First-principles data

Zr5Si4 (P41212), dilute Ta solute by PBEsol → heat of solution of Ta on Zr's site -0.54 eV, heat of solution of Ta on Zr's site at saturation -0.12 eV, change of volume by one atom of Ta on Zr's site -6.0 Å³